DFT results

Task: estimate the rev-vdW-DF2//r²SCAN+rVV10 result for the reaction Br* + H* → HBr(g) (recombinative desorption) at two neighbouring atoms of a step's edge (Ge-Br and Ge-H) on stepped Si(001)-(2×1) with nonrebonded SB steps, H-terminated except at the reaction site (4.73 nm² cell) (remark: r2SCAN+rVV10 missed its lab check on barriers; a spin crossing wasn't calculated; a state with two lone dangling bonds may have a lower, spin-polarized form; its electronic state is in doubt; the saddle may be that of another motion).
Answer: overall barrier (largest rise from any state to a later one, desorption included) 2.45 eV